Computed values

amorphous In-Ga oxide (In:Ga = 2:1), O atom (bonded to 4 In; 3.49 Å from the defect) at interstitial H (charge +1; as a hydroxyl; nearest metals In at 2.6 Å, In at 2.6 Å, In at 2.8 Å, Ga at 2.8 Å and Ga at 3.0 Å) by r2SCAN (remark: such values missed their lab check; a learned potential made the glass; the sign means little, as η is near 1) => ¹⁷O C_Q -1.96 MHz, EFG asymmetry parameter η 0.91
amorphous indium-gallium oxide (1:5 In:Ga), O atom (neighbours Ga at 1.84 Å (which has 4 O), Ga at 1.96 Å (5 O), In at 2.12 Å (5 O)), defect-free quenched configuration #7, spectral broadening 1 eV, measured ZnO peak used as the energy calibration standard by r²SCAN with half a core hole (remark: not checked against measurements; a learned potential made the glass) => peak absorption cross section at the oxygen K edge (1st peak out of 3) 1.07 Mb, O K-edge XANES peak height (absolute cross section, 2nd of 3 peaks) 0.91 Mb, O K-edge XANES peak cross-section (peak 3 of 3) 0.87 Mb
aqueous cleavage of the Si-H bond of Si-H on the dimer of a nine-atom cage cut from Si(100) and capped with H (a cluster model of silicon) by acid hydrolysis with H3O⁺, 3 additional explicit water molecules, 1 M etchant, direct pathway without adduct formation by r²SCAN-D4/SMD//B3LYP-D4 (remark: this method missed its lab check; probably too high, as the hydronium must stay beside the bond) => ΔG‡ at 25 °C (maximum rise in G from the reactants or any prior minimum) 155.4 kJ mol⁻¹, log10 of the Eyring rate constant per bond (s⁻¹) at 25 °C and 1 M etchant -14.4
AlI3* → AlI2* + I* on Al/Ni-terminated NiAl(110) with 1.2 iPr-dad per nm², 1.64 nm² cell, iPr-dad: 1,4-diisopropyl-1,4-diazabutadiene by rev-vdW-DF2 (remark: this method missed its lab check on clean surfaces' barriers; an earlier saddle may be higher) => E_TS relative to the gas-phase reactant -2.24 eV
a 5-atom In cluster on monolayer MoSe2, lowest heaped or upright form by r²SCAN+rVV10 (remark: the program warned about an electronic state) => minimum intra-cluster In-In bond length 2.85 Å, shortest distance to a surface Se atom 2.91 Å, Σq_Bader over the cluster atoms 0.67 e, Hirshfeld net spin population N↑ − N↓ of the cluster 0.6 μ_B, E_adh (vs. isolated cluster at its as-adsorbed geometry, positive if bound) 1.86 eV
reaction of MoO(NH2)Cl3 with NH3 to form MoO(NH2)2Cl2 and HCl in the gas phase by PW6B95-D3(BJ)//ωB97X-D3(BJ) (remark: the same calculation in ωB97M-V missed its lab check on transition metals' reaction enthalpies) => Δ_rH(298 K) 19.6 kJ mol⁻¹
diffusion of the pair of substitutional F and a vacancy on N sites along the Σ5 (310)[001] symmetric tilt grain boundary in rock-salt TiN by PBEsol (remark: not checked against measurements) => point-defect segregation energy from bulk TiN (negative if exothermic) -1.91 eV
perovskite BaZrO3 with 2 Nb substituting for Zr and 1 Ba vacancy per 8 formula units, lowest-energy configuration found, zero stress, space group R-3m, pseudocubic axes with a ≤ b ≤ c by PBEsol on r²SCAN+rVV10 geometries (remark: this method missed its lab check) => electronic dielectric constant along a 5.12, optical dielectric constant along the b axis 5.12, cc component of the high-frequency dielectric tensor ε_∞ 5.12
Cl diffusion along the coherent interface of Ir(111) with Ru(0001), commensurate 1:1 supercell, rotated 0°, with Ru strained 0.5%/0.5% by RPBE (remark: the same calculation in r2SCAN missed its lab check; an idealized interface; the defect probably lies lower away from the interface) => Cl interstitial(cy) migration barrier along [-101] 1.02 eV, Cl interstitial(cy) migration barrier along [1-21] 1.02 eV
Si₂Ge≡Ge• centre near the SiO2/relaxed Si0.5Ge0.5(001) interface, 0.9 Å into the Si0.5Ge0.5 from interface 1, total charge 0, reaction: Ge-H + H2O → Ge-OH + H2 by r2SCAN (remark: one path at one site in one model; only H's modes are counted; not checked against measurements) => ZPE(TS) − ZPE(initial state), H isotope -0.182 eV, zero-point energy correction to the forward activation energy, with deuterium -0.129 eV, zero-point vibrational energy correction to the reverse activation barrier, ordinary hydrogen (¹H) -0.097 eV, zero-point energy correction to the reverse barrier for deuterium -0.069 eV, ZPE correction to the reaction energy (H) -0.084 eV, ΔE_ZPE (reaction, D) -0.060 eV
Zn(C2H5)2 coadsorbed with acac on Ir(111) (acac preadsorbed at 3.1 nm⁻²), 1.61 nm² cell, acac: acetylacetonate by rev-vdW-DF2 (remark: it may split as it lands; the layer has a lower arrangement that the search missed; the search may have missed a lower arrangement of the layer) => adsorbate net charge from Bader charge analysis 0.00 e, work-function difference between the surface with and without the adsorbate 0.06 eV, maximum harmonic vibrational wavenumber of the adsorbate 2995 1/cm
InSb:Mg (F-43m, N_Mg = 9.0×10²⁰ cm⁻³, 6.25% of In sites), periodically arranged neutral impurities, cell dimensions from r2SCAN+rVV10 for the undoped crystal, no spin-orbit interaction by LAK on r²SCAN geometries (remark: not checked against measurements) => rms hole–defect scattering matrix element of the dopant multiplied by supercell volume Ω, for q = 0.68 Å⁻¹ at 0.27 eV from the valence band maximum 29 eV Å³
wurtzite AlN (P63mc), C on N's site next to S on N's site, charge +1, spin 1/2, about Cs symmetry, nucleus: C with 4 Al at 1.94 to 2.03 Å, part of the defect and with the most spin by r²SCAN on HSE06 geometries (remark: in a test radical the isotropic part was over 25% off the all-electron value) => ¹³C Fermi contact term a 74.2 MHz, ¹³C anisotropic hyperfine parameter b (A∥ = a + 2b) 57.9 MHz
the product complex of the gas-phase ligand exchange WO(C2H5)F3 + Zn(C2H5)2 → WO(C2H5)2F2 + Zn(C2H5)F, singlet by ωB97X-D3(BJ) => entropy change from the isolated reactants at 298 K and 1 bar -183.1 J/(mol K), length of the additional F-Zn bond between the two reactants 1.97 Å, Mayer bond order for the additional inter-reactant F-Zn bond 0.36, Hirshfeld partial charge summed over the first reactant's atoms -0.28 e
interstitial F at the coincidence interface of B20 CoSi(001) with two sheets of graphene, one solute atom per 0.77 nm², matched at 4:15 surface cells, rotated by 15°, graphene strained by 0.8% and -3% by r²SCAN+rVV10 (remark: the same calculation in r2SCAN missed its lab check; an idealized interface, with no sites tried inside the graphene; r2SCAN probably overstates its magnetism; may not be fully relaxed; the host has moments that may be an artifact; the interface was relaxed in a higher electronic state) => Rice-Wang strengthening energy per solute atom (negative if embrittling) with the solute on the graphene fracture surface 2.57 eV, per-area change in the work of separation for a solute on the graphene fracture surface 0.54 J m-2
B interstitial in a-MoN, geometry-optimized from the largest cavities, site average by PBEsol on r²SCAN geometries (remark: not checked against measurements; a learned potential made the glass; an estimate, as the glass settled further at some sites) => heat of solution relative to bulk B -0.44 eV